DFT results

1. the gas-phase dissociative ionization e⁻ + SnCl3Br → SnCl2Br + Cl⁺ + 2 e⁻: PBE0-D3(BJ)//ωB97X-D3(BJ) (remark: not checked against measurements) 0 K thermochemical threshold energy 16.42 eV
2. gas-phase reaction e + IrOI2 → IrOI + I⁺ + 2e: B2GP-PLYP-D3(BJ)//ωB97X-D3(BJ) (remark: not checked against measurements; includes a large, rough spin-orbit shift; a ground state's spin is unsure) 0 K thermochemical threshold energy 12.79 eV
3. the gas-phase dissociative ionization e⁻ + InBr3(SMe2) → InBr2(SMe2) + Br⁺ + 2 e⁻: PBE0-D3(BJ)//ωB97X-D3(BJ) (remark: not checked against measurements) 0 K thermochemical threshold energy 15.13 eV
4. gas-phase dissociative ionization e⁻ + BHMeCl → BMeCl⁺ + H + 2 e⁻: B2GP-PLYP-D3(BJ)//ωB97X-D3(BJ) (remark: not checked against measurements) 0 K thermochemical threshold energy 11.00 eV
5. gas-phase reaction e + MnCl(CO)3 → Mn(CO)3 + Cl⁺ + 2e: ωB97M-V//ωB97X-D3(BJ) (remark: not checked against measurements) 0 K thermochemical threshold energy 17.19 eV
6. gas-phase ion-pair formation e⁻ + MnMe2 → MnMe⁺ + CH3⁻ + e⁻: r2SCAN-D4//ωB97X-D3(BJ) (remark: not checked against measurements) 0 K thermochemical threshold energy 9.26 eV
7. gas-phase dissociative ionization e⁻ + Co(OMe) → Co + OCH3⁺ (rearranged) + 2 e⁻: ωB97M-V//ωB97X-D3(BJ) (remark: not checked against measurements; a ground state's spin is unsure; spin-contaminated) 0 K thermochemical threshold energy 10.27 eV
8. gas-phase reaction e + NiI2 → NiI + I⁺ + 2e: PBE0-D3(BJ)//ωB97X-D3(BJ) (remark: not checked against measurements; includes a large, rough spin-orbit shift) 0 K thermochemical threshold energy 12.91 eV
9. gas-phase reaction e + GeHBr → GeBr + H⁺ + 2e: r2SCAN-D4//ωB97X-D3(BJ) (remark: not checked against measurements) 0 K thermochemical threshold energy 16.30 eV
10. dissociative electron capture by gaseous BClBr to give BCl + Br⁻: r2SCAN-D4//ωB97X-D3(BJ) (remark: not checked against measurements) 0 K thermochemical threshold energy -0.17 eV
11. gas-phase dissociative ionization e⁻ + Nb(NtBu)H3 → Nb(NtBu)H2 + H⁺ + 2 e⁻: B2GP-PLYP-D3(BJ)//ωB97X-D3(BJ) (remark: not checked against measurements) 0 K thermochemical threshold energy 16.61 eV
12. the gas-phase dissociative ionization e⁻ + AlMeEt → AlMe + C2H5⁺ + 2 e⁻: PBE0-D3(BJ)//ωB97X-D3(BJ) (remark: not checked against measurements) 0 K thermochemical threshold energy 9.88 eV
13. gas-phase DEA reaction IrHF3 + e⁻ → IrHF2⁻ + F: B2GP-PLYP-D3(BJ)//ωB97X-D3(BJ) (remark: not checked against measurements) 0 K thermochemical threshold energy 0.34 eV
14. gas-phase dissociative ionization e⁻ + InCl3(NMe3) → InCl3 + NMe3⁺ + 2 e⁻: PBE0-D3(BJ)//ωB97X-D3(BJ) (remark: not checked against measurements) 0 K thermochemical threshold energy 9.08 eV
15. dissociative electron capture by gaseous IrOCl to give IrO + Cl⁻: B2GP-PLYP-D3(BJ)//ωB97X-D3(BJ) (remark: not checked against measurements; a ground state's spin is unsure) 0 K thermochemical threshold energy 0.75 eV
16. gas-phase dissociative ionization e⁻ + InCl(NMe3) → InCl + NMe3⁺ + 2 e⁻: B2GP-PLYP-D3(BJ)//ωB97X-D3(BJ) (remark: not checked against measurements) 0 K thermochemical threshold energy 8.36 eV
17. gas-phase dissociative electron attachment e⁻ + nPrSH → CH2CH2SH + CH3⁻, parent molecule: 1-propanethiol: CCSD(T)//ωB97X-D3(BJ) (remark: not checked against measurements) 0 K thermochemical threshold energy 3.68 eV
18. gas-phase dissociative electron attachment e⁻ + NEt → H2CN + CH3⁻, parent molecule: ethylnitrene: B2GP-PLYP-D3(BJ)//ωB97X-D3(BJ) (remark: not checked against measurements) 0 K thermochemical threshold energy 0.97 eV
19. the gas-phase dissociative ionization e⁻ + AuMe2 → AuMe + CH3⁺ + 2 e⁻: B2GP-PLYP-D3(BJ)//ωB97X-D3(BJ) (remark: not checked against measurements) 0 K thermochemical threshold energy 10.81 eV
20. gas-phase dissociative ionization e⁻ + CF3OCF=CF2 → CF2CFO⁺ + CF3 + 2 e⁻, parent molecule: perfluoro(methyl vinyl ether): PBE0-D3(BJ)//ωB97X-D3(BJ) 0 K thermochemical threshold energy 11.85 eV
21. gas-phase ion-pair dissociation e⁻ + PH(CF3) → P(CF3)⁺ (rearranged) + H⁻ + e⁻: r2SCAN-D4//ωB97X-D3(BJ) (remark: not checked against measurements) 0 K thermochemical threshold energy 10.67 eV
22. the gas-phase dissociative ionization e⁻ + TiCl2(OH)2 → TiCl2(OH) + OH⁺ + 2 e⁻: r2SCAN-D4//ωB97X-D3(BJ) (remark: not checked against measurements) 0 K thermochemical threshold energy 17.58 eV
23. gas-phase dissociative ionization e⁻ + Ta(NtBu)(NH2) → Ta(NtBu)⁺ + NH2 + 2 e⁻: B2GP-PLYP-D3(BJ)//ωB97X-D3(BJ) (remark: not checked against measurements; spin-contaminated; a ground state's spin is unsure) 0 K thermochemical threshold energy 10.79 eV
24. gas-phase dissociative electron attachment e⁻ + Si(CH2SiMe3)(OMe)3 → Si(OMe)3 + CH2SiMe3⁻: ωB97M-V//ωB97X-D3(BJ) (remark: not checked against measurements) 0 K thermochemical threshold energy 3.45 eV